DFT results

compound & case & method & remark & log₁₀ of the forward rate constant k_f (s⁻¹) at 200 °C & log₁₀ of the forward rate constant k_f (s⁻¹) at 300 °C & log₁₀ of the forward rate constant k_f (s⁻¹) at 400 °C \\
\hline
decomposition of *RhCl(CO)2 to *RhCl(CO) and *CO on NH-modified Rh(211) (NH coverage 7.5 nm⁻²) & simulation cell of 1.07 nm² in the surface plane & harmonic transition-state theory on RPBE//rev-vdW-DF2 & the layer rearranges into a higher form than its reference, and a lower one may exist; an adsorbed state may be short-lived; may be too fast, as any rise to the separated fragments isn't counted & 10.9 & 11.2 & 11.5 \\
reaction Co(acac)2* → Co(CH3C(O)CHC(CH2)O)(acac)* + H* on Al/Co-terminated CoAl(110) & acac: acetylacetonate & harmonic transition-state theory on r2SCAN+rVV10//rev-vdW-DF2 & the same calculation in rev-vdW-DF2 missed its lab check on barriers; the energy of spin polarization is rev-vdW-DF2's; the program warned about an electronic state; may be bound too weakly, as this method favours another spin; the slab's lower magnetic state isn't used & 8.7 & 9.4 & 10.0 \\